Computed values

When Ta2WMo (space group Fm-3m) is calculated with r2SCAN, the density of states within about 0.4 eV of the Fermi energy is 0.734 states/eV per atom.
We ran r²SCAN-L on Zr2Ta3C5 (space group C2/m) and found that its density of states within about 0.4 eV of the Fermi energy is 0.277 states/eV per atom.
When Pt5PdCo2Ni4 (space group Imm2, #44) is calculated with r2SCAN (remark: doubtful: the run may have ended in a false, metastable or unconverged electronic or spin state), the density of states within about 0.4 eV of the Fermi energy is 0.927 states/eV per atom.
When P substituting for Ge (site 4 of 6) in Ge3C4 (space group Cm) (1 in 18) is calculated with PBEsol, the density of states within about 0.4 eV of the Fermi energy is 0.170 states/eV per atom.
We ran r2SCAN on Cu2Ge (space group P4/nmm, #129) and found that its density of states within about 0.4 eV of the Fermi energy is 0.319 states/eV per atom.
We ran r2SCAN on YbNi2Si2 (space group I4/mmm, #139) (remark: doubtful: the average over energy may be far from the value at the Fermi level itself, and can even change the other way) and found that its density of states within about 0.4 eV of the Fermi energy is 2.418 states/eV per atom.
When MgYCu2 (space group Fm-3m) is calculated with HSE06 (remark: doubtful: the k-mesh, or the interpolation on it, may be too coarse), the density of states within about 0.4 eV of the Fermi energy is 0.623 states/eV per atom.
When W on the vanadium site (5-fold site) in Ti2V3C4 (space group C2/m, #12) (on 1 of 9 sublattice sites) is calculated with PBEsol, the density of states within about 0.4 eV of the Fermi energy is 0.412 states/eV per atom.
We ran r2SCAN on Sr2Ag3AlSn4 (space group P-4m2, #115) (remark: doubtful) and found that its density of states within about 0.4 eV of the Fermi energy is 0.247 states/eV per atom.
When Cd on the Zn site in Sc4AgZn (space group P4/mmm, #123) (on 1 of 4 sublattice sites) is calculated with r2SCAN, the density of states within about 0.4 eV of the Fermi energy is 1.292 states/eV per atom.
When Ir7Al (space group Immm) is calculated with BEEF-vdW, the density of states within about 0.4 eV of the Fermi energy is 0.832 states/eV per atom.
We ran r2SCAN on Mo on the vanadium site in VCo3 (space group Pm-3m, #221) (on 1 of 8 sublattice sites) and found that its density of states within about 0.4 eV of the Fermi energy is 0.791 states/eV per atom.
When Mo3PtSe2S2Te4 (space group Cm, #8) is calculated with MVS, the density of states within about 0.4 eV of the Fermi energy is 0.294 states/eV per atom.
When a neutral Cu-on-Pd antisite in LaPdCuZn (space group R3m) (32-atom cell) is calculated with N12, the density of states within about 0.4 eV of the Fermi energy is 0.688 states/eV per atom.
When Mg4La2IrRh (space group Amm2, #38) is calculated with vdW-DF-C09, the density of states within about 0.4 eV of the Fermi energy is 0.659 states/eV per atom.
We ran r²SCAN+rVV10 on a neutral Cu-on-Ni antisite in NiCu5 (space group Amm2, #38) (supercell size: 36 atoms) and found that its density of states within about 0.4 eV of the Fermi energy is 0.444 states/eV per atom.